Computed values

Calculations on Cl on O's site next to Fe on Ga's site in β-Ga2O3 (C2/m) (in its lowest form at each charge) with HSE06 (remark: the supercell may bias an open shell's anisotropy; not checked against measurements) yield a slope of the formation energy with tensile biaxial strain in the (001) plane (charge +1, Fermi level at the valence band top) of -130 meV/% and a slope of the formation energy with tensile strain under uniaxial stress along [100] (charge +1, Fermi level at the valence band top) of -16 meV/%.
Calculations on O-site S paired with Hf-site Ta (SO–TaHf) in monoclinic hafnium(IV) oxide (P21/c, No. 14) (minimum-energy configuration at every charge state) with r²SCAN (remark: the supercell may bias an open shell's anisotropy; not checked against measurements) yield a slope of the formation energy with tensile biaxial strain in the (001) plane (charge -1, Fermi level at the valence band top) of -284 meV/% and a slope of the formation energy with tensile strain under uniaxial stress along [100] (charge -1, Fermi level at the valence band top) of -73 meV/%.